Calculated properties

At the PBEsol on HSE06 geometries level, Si on Hf's site next to Sn on Hf's site in monoclinic HfO2 [P21/c] (charge +1, spin 1/2, about C1 symmetry, nucleus: Hf with 7 O at 2.02 to 2.28 Å, 2.15 Å from the atom with the most spin) (remark: the isotropic part lacks core polarization) shows an isotropic hyperfine coupling constant of ¹⁷⁷Hf of -10.7 MHz and an axial part (A∥ − A_iso)/2 of the ¹⁷⁷Hf hyperfine tensor of 1.15 MHz.